Simulation summary

α-cristobalite SiO2(101) with 4.9 single silanols per nm², band of the antisymmetric Si-O stretch of O bonded to two Si (one mode per cell) at the reacting site before the step O-SiMe3* + Sn(NMe2)4 → O-Sn(NMe2)3* + SiMe3(NMe2) (earlier: SiMe3(NMe2) binds at O-H and loses NMe2 as HNMe2), 1.6 nm² cell by rev-vdW-DF2 (remark: not checked against measurements) → IR band intensity per simulation cell (electric field along the surface normal) 350 km/mol